First-principles data

| Crystal | Space group | Case | measured | Functional | Remark | Surface energy [J/m2] |
|---|---|---|---|---|---|---|
| orthorhombic Mg2Pd3Au | Cmmm, #65 | (010) facet | - | DFT (r2SCAN) | - | 1.4 |
| cubic Ca4Al6O13 | I-43m, #217 | (211) facet | - | DFT (r2SCAN) | may be polar | 1.8 |
| polar orthorhombic ZrO2 | - | (100) facet | ZrO2 (monoclinic, P21/c): mean surface energy 3.4 J/m² (surface enthalpy, anhydrous surface, averaged over facets, calorimetry on nanoparticles) | DFT (r2SCAN) | perhaps lowered by a distortion | 1.4 |
| orthorhombic Sr2La2O5 | Cmcm, #63 | (131) facet | - | DFT (r2SCAN) | - | 0.8 |
| trigonal Li7In2 | P-3m1, #164 | (01-11) facet | - | DFT (r2SCAN) | - | 0.6 |
| CaLaSn2 | Amm2 | (111) surface | - | DFT (r2SCAN) | - | 0.6 |
| chalcopyrite ZnGeP2 | - | (213) facet | - | DFT (r2SCAN) | - | 1.0 |
| γ-S3O9 | - | (110) facet | - | r²SCAN+rVV10 | - | 0.1 |
| trigonal SrAs2O6 | P-31m, #162 | (10-11) facet | - | DFT (r2SCAN) | - | 0.7 |
| Pd5Au | Cmmm | (001) surface | - | r²SCAN+rVV10 | - | 2.0 |
| orthorhombic Sc3Ag4Zn2 | Cccm, #66 | (112) facet | - | r²SCAN+rVV10 | - | 1.4 |
| cubic Sr3N2 | Ia-3, #206 | (211) facet | - | r²SCAN+rVV10 | may be polar | 0.8 |
| orthorhombic V6Mo5Fe | Immm, #71 | (011) facet | - | DFT (r2SCAN) | - | 3.1 |
| Ni2Zn3Si | Fd-3m | (111) surface, no spin | - | DFT (r2SCAN) | - | 1.6 |
| NiV2O6 | P42/mnm | (210) surface | - | r²SCAN+U | perhaps lowered by a distortion | 0.6 |
| tetragonal ordered AgGa0.5Al0.5S2 | I-4, #82 | (102) facet | - | DFT (r2SCAN) | - | 0.6 |
| tetragonal ordered ZnTe0.25Se0.75 | I-42m, #121 | (001) facet | - | r²SCAN+rVV10 | - | 0.7 |
| orthorhombic V5AlC2 | Immm, #71 | (001) facet | - | DFT (r2SCAN) | - | 2.4 |
| monoclinic Y6C2O2N | C2/m, #12 | (131) facet | - | DFT (r2SCAN) | - | 1.1 |
| rock-salt MgTe | - | (210) facet | - | DFT (r2SCAN) | - | 0.4 |
| orthorhombic K2MgO2 | Ibam, #72 | (010) facet | - | DFT (r2SCAN) | - | 0.5 |
| monoclinic ScZr4N4 | C2/m, #12 | (101) facet | - | DFT (r2SCAN) | - | 1.6 |
| triclinic Bi4O7 | P-1, #2 | (101) facet | - | r²SCAN+rVV10 | may be polar | 0.8 |
| AgFeCl5 | C2/c | (1-10) surface | - | r²SCAN+rVV10 | - | 0.2 |